Simulation summary

a-Al2O3 slab with 7.2 surface OH per nm², bis(cyclopentadienyl)dihydridomolybdenum adsorbed on a full inhibitor layer of acetylacetone (enol) (bound by Hacac + OH* → C5H7O2* + H2O; 3.6 per nm²), less one molecule per cell,, slab cell with a surface area of 1.11 nm²; r2SCAN+rVV10 (remark: one patch of a glass that a learned potential made; the slab has a lower form); shortest intermolecular H···H contact (molecule to inhibitor): 2.16 Å; precursor Mo height above the top non-hydrogen atom of the undisturbed layer: 1.5 Å; total Bader charge of the adsorbed molecule: 0.02 e
gaseous RuH2(PF3)2⁻, anion of: dihydridobis(trifluorophosphine)ruthenium; ωB97M-V//ωB97X-D3(BJ); lowest-energy spin multiplicity: 2
Cu2O(100) surface bearing 5.6 bridging OH groups per nm², representing the native oxide of copper, reaction C4H12NOSi* + H* → C4H13NOSi at a full inhibitor layer of bis(dimethylamino)dimethylsilane (bound by SiMe2(NMe2)2 + H* → SiC4H12N* + C2H7N; 1.4 per nm²), slab cell with a surface area of 1.43 nm²; transition-state theory on HSE06-D3(BJ)//r2SCAN+rVV10 (remark: r2SCAN+rVV10 missed its lab check on layers' densities and losses; its electronic state is in doubt); Ea for desorption of the gaseous product (Arrhenius, 250 °C): 1.88 eV; log10 of the desorption rate constant of the gaseous product in s⁻¹ at 250 °C: 1.6
extra aluminum atom in CH2-bridged organosilicate glass (SiCOH) with a CH2 bridge fraction of 0.25, charge state q = +2, lowest-energy site per supercell, averaged over supercells; r2SCAN meta-GGA (remark: this method missed its lab check; the glass is a bond-switching model); distance from Al to its nearest neighbor: 1.89 Å
bare CoSi2(111), ending in a Si-Co-Si trilayer, C atom (bonded to 3 H and N; one of 6 alike) of intact adsorbed HfCp(NMe2)3, coverage 0.91 per nm²; PBEsol ΔSCF on r2SCAN+rVV10 geometries (remark: its lab check passed, but had no case like this); BE(C 1s) relative to the Fermi edge with single-line experimental calibration: 285.45 eV
wurtzite AlN with Sc on 25% of the cation sites, (0001) film at -2% biaxial strain, one quasi-random Al36Sc12N48 cell, lowest unconstrained path found for polarization reversal in 48 formula units; r2SCAN+rVV10 (remark: not checked against measurements); activation barrier for ferroelectric switching: 87.3 meV per formula unit
product complex of the gas-phase ligand exchange Pt(acac)2 + Al(CH3)3 → Pt(acac)(CH3) + Al(acac)(CH3)2, singlet; acac: acetylacetonate; r2SCAN-D4//ωB97X-D3(BJ) (remark: not checked against measurements); H − H(separated reactants) at 298 K: -298.4 kJ mol⁻¹
the reaction Co(tmeda)Cl2* + SiCl3* → Co(tmeda)Cl* + SiCl4* on Co/Si-terminated CoSi(100), tmeda: tetramethylethylenediamine; optB88-vdW//rev-vdW-DF2 (remark: the same calculation in rev-vdW-DF2 missed its lab check; the saddle has no imaginary mode on a rigid slab; the barrier may be far too high, as the path may not begin at the reactant's lowest pose); reaction barrier referenced to the separately adsorbed reactants: 1.95 eV
MgCuSn in F-43m, r2SCAN structure; HSE06 + Boltzmann transport with a constant mean free path (remark: not checked against measurements); relative resistivity change in a transverse magnetic field (orbital effect, averaged over three axes, B times mean free path of 100 T nm): 0.80 %; relative resistivity change in a transverse magnetic field (orbital effect, averaged over three axes, B times mean free path of 1000 T nm): 23 %; three-axis-averaged longitudinal orbital magnetoresistance at Bλ = 100 T·nm: 0.85 %; three-axis-averaged longitudinal orbital magnetoresistance at Bλ = 1000 T·nm: 19 %
m-Hf0.5Zr0.5O2 (111) slab in vacuum (P21/c, 5 cation layers), layered Hf/Zr ordering, 6 adsorbed H2O per face, 49 Å² surface cell; r2SCAN+rVV10 (remark: this method missed its lab check); surface energy γ (mean of both faces, relative to the crystal and free H2O at 0 K): -0.67 J/m²; ΔE per adsorbed H2O with respect to the clean film (negative when adsorption is favored): -1.180 eV
bare β-Si3N4(0001), surface Si atom (bonded to 3 N, and to Cl of the adsorbate; 0.2 Å below the adsorbate-free surface's top heavy atom) beside reacted SiMe3Cl (split into C3H8Si (on N and Si), H (on N) and Cl (on Si)), coverage 0.67 per nm²; r2SCAN+rVV10 (remark: the surface is metastable, as it has a lower form; other products may be lower); minimum Si–N bond length: 1.72 Å; maximum Si–N bond length: 1.78 Å; bond length between surface Si and adsorbate Cl: 2.03 Å
gas-phase reaction MoO2(acac)2 → MoO2(acac) + acac, acac: acetylacetonate; optB88-vdW//PBE0-D3(BJ) (remark: not checked against measurements); ΔH_rxn at 298 K: 331.1 kJ mol⁻¹
amorphous InGaZnO4 quenched at 270 K/ps, O atom (bonded to 3 In and 1 Zn; 3.39 Å from the defect) at interstitial H (charge -1; as a hydroxyl; nearest metals Ga at 2.5 Å, Zn at 2.6 Å, Zn at 2.7 Å, In at 2.7 Å and Zn at 2.8 Å); r2SCAN meta-GGA (remark: such values missed their lab check; a learned potential made the glass; it may ionize in a larger cell; metals trap two of the electrons, and in HSE06 such forms are almost never as stable as charge +1; includes a lasting rearrangement of the glass); ¹⁷O quadrupole coupling constant (C_Q): 2.74 MHz; EFG asymmetry parameter η: 0.38
LaLuO3 in its perovskite form, film orientation: (001), biaxial strain: +1%, SG: P21/m; r2SCAN+rVV10 (remark: not checked against measurements; 4f levels left out); theoretical E_gap: 5.11 eV
gas-phase reaction Ru(EtCp)2 + H2 → Ru(EtCp)H + EtCpH; CCSD(T)//PBE0-D3(BJ) (remark: not checked against measurements; the saddle lies below the separated products; oxidative addition wasn't searched); Δ‡H (one step, 298 K, from separated reactants): 291.3 kJ mol⁻¹
4H-SiC, F_C defect, 4H polytype, C(h) site, q = +3, no phonon-carrier scattering, directionally averaged; HSE06 (partly with r2SCAN force constants) + T-matrix and Boltzmann transport (remark: the same calculation in r2SCAN missed its lab check on dopants that give free carriers; the defect's scattering is probably a little low; rough, as a distortion around the defect is nearly unstable); critical defect concentration for a 10% drop in κL at 300 K: 2.2e+18 cm⁻³; critical defect concentration for a 50% drop in κL at 300 K: 5.7e+19 cm⁻³